Mn5Al (space group Cmmm) / DFT-r2SCAN / closest Mn–Mn contact distance: 2.60 Å / d$_{NN}$(Mn–Al): 2.68 Å
BaAu3As3 (space group Pm-3n) / r²SCAN+rVV10 / d$_{NN}$(Au–As): 2.50 Å / d$_{NN}$(Ba–Au): 3.96 Å
RbMoCl6 (space group Cm) / r²SCAN+U+rVV10 / d$_{NN}$(Mo–Cl): 2.28 Å / d$_{NN}$(Rb–Cl): 3.39 Å
RhPdNiS$_4$ (space group Imma, orthorhombic) / DFT-r2SCAN / d$_{NN}$(Ni–S): 2.28 Å / d$_{NN}$(Pd–S): 2.33 Å / d$_{NN}$(Rh–S): 2.35 Å
alpha-Cu$_7$PSe$_6$ / DFT-r2SCAN / d$_{NN}$(P–Se): 2.21 Å / d$_{NN}$(Cu–Se): 2.32 Å
PtIrRhV (space group Pmmm, orthorhombic) / DFT-r2SCAN / d$_{NN}$(Rh–Pt): 2.68 Å / d$_{NN}$(V–Ir): 2.68 Å
Rb2K3F5 (space group C2/m) / DFT-r2SCAN / d$_{NN}$(K–F): 2.47 Å / d$_{NN}$(Rb–F): 2.83 Å
Ni$_{17}$Gd$_2$ (space group P6$_3$/mmc, hexagonal) / DFT-r2SCAN / closest Ni–Ni contact distance: 2.32 Å / d$_{NN}$(Gd–Ni): 2.81 Å
In$_3$Pt$_{12}$Mn (space group P4/mmm, tetragonal) / DFT-r2SCAN / d$_{NN}$(Mn–Pt): 2.76 Å / closest Pt–Pt contact distance: 2.76 Å / d$_{NN}$(Pt–In): 2.82 Å
Nb3MnIr4 (space group Pmma) / DFT-r2SCAN / d$_{NN}$(Nb–Ir): 2.71 Å / d$_{NN}$(Mn–Ir): 2.73 Å
Zn$_2$Cu$_7$Y$_3$ (space group R$\bar{3}$m, rhombohedral) / DFT-r2SCAN / d$_{NN}$(Cu–Zn): 2.51 Å / closest Cu–Cu contact distance: 2.56 Å / d$_{NN}$(Y–Cu): 2.98 Å / d$_{NN}$(Y–Zn): 3.00 Å
Y$_6$As$_2$PTe$_3$ (space group C2/m, monoclinic) / r²SCAN+rVV10 / d$_{NN}$(Y–P): 2.77 Å / d$_{NN}$(Y–As): 2.85 Å / d$_{NN}$(Y–Te): 3.10 Å
GaAgHf (space group P$\bar{6}$m2, hexagonal) / DFT-r2SCAN / d$_{NN}$(Ag–Ga): 2.58 Å / d$_{NN}$(Hf–Ag): 3.01 Å
In$_2$Pd$_9$Ti (space group P4/mmm, tetragonal) / DFT-r2SCAN / closest Pd–Pd contact distance: 2.73 Å / d$_{NN}$(Ti–Pd): 2.73 Å / d$_{NN}$(Pd–In): 2.80 Å
Pt15CuZn4 (space group P4/mmm) / DFT-r2SCAN / d$_{NN}$(Pt–Cu): 2.73 Å / closest Pt–Pt contact distance: 2.73 Å / d$_{NN}$(Pt–Zn): 2.75 Å
Ra3CaAm2O9 (space group P-3m1) / DFT-r2SCAN / d$_{NN}$(Am–O): 2.08 Å / d$_{NN}$(Ca–O): 2.31 Å / d$_{NN}$(Ra–O): 3.04 Å